Q: What does HSE06 hybrid DFT give for the Mn-Fe-Hf-Ga compound MnFeHfGa₂ [No. 119]?
A: The net spin moment is 1.3 μB/atom.

Q: What does PBE+U give for Tl₂VSiO₅ [No. 129]?
A: The net spin moment is 0.1 μB/atom.